DFT results

With r2SCAN meta-GGA, we obtain for PtNi8 (I4/mmm) a transverse speed of sound in a polycrystal of 3.044 km/s and an elastic Debye temperature of 453.2 K.
With r²SCAN+rVV10, we obtain for TaWS2Se2 (R3m, no. 160) a density of states within about 0.4 eV of the Fermi level of 0.348 states/eV per atom.
With r2SCAN meta-GGA, we obtain for an iodine dopant on a selenium site (site 1 of 2) in Cu3PS2Se2 (Pmn2_1, no. 31) (1/8 substitution) a substitution energy of 1.1 eV.
With HSE06 hybrid DFT, we obtain for ordered ScMnSi0.75Ge0.25 (Pm, no. 6) a volume of 18 Å³/atom.
Calculations on Ge3SSeTe (Cm, no. 8) with HSEsol yield a calculated band gap of 0.6 eV.
With r2SCAN meta-GGA, we obtain for the (010) surface of Ba2SiO2S2 (P21/m) (9.1 Å film) an ionization potential of 5.7 eV.
Calculations on Rh substituting for Co (next to 4 Ag, 5 Co and 3 Cu) in Co3AgCu2 (Cm) (1 in 18) with DFT (PBEsol) yield a substitution energy of -0.1 eV.
Calculations on a neutral Te-on-In antisite in a sheet of AuInTe2 (32-atom cell) with r2SCAN meta-GGA yield an ionization potential of 5.0 eV.